Simulation summary

At the RPBE ΔSCF on r2SCAN+rVV10 geometries level, a Si atom (bonded to 3 O and C) of intact adsorbed (3-aminopropyl)triethoxysilane on clean (111) surface of copper (coverage 0.67 per nm²) (remark: not checked against measurements; the hole is probably overscreened in this small cell) shows a core-level Si 2p3/2 binding-energy shift (relative to Si bonded to 3 O and C in gaseous APTES, after adding the adsorbate-free surface's work function) of -0.20 eV.